DFT results

Q: What does r2SCAN shifted to the HSE06 gap give for hexagonal La3FeInS7 in P6_3?
A: The onset of direct absorption at 1 per μm is 3.57 eV, the calculated onset above band gap is 0.92 eV, the onset of direct absorption at 10 per μm is 4.42 eV, the direct absorption at 589 nm is 0.00 per μm and the efficiency of an ideal solar cell 0.5 μm thick by direct absorption is 1.6 %.